Simulation summary

Tc_Al in alpha-Al2O3 (charge -1, spin 1/2, about C3 symmetry, nucleus: Al with 6 O at 1.85 to 2.00 Å, 3.54 Å from the atom with the most spin, mean of 3 alike) was studied in HSE06, where its e²qQ/h of ²⁷Al equals -6.02 MHz, its η_EFG equals 0.29, its atomic spin population (Voronoi partitioning) equals 0.001 electrons and its integrated p spin density inside the atomic PAW sphere equals 0.001 electrons.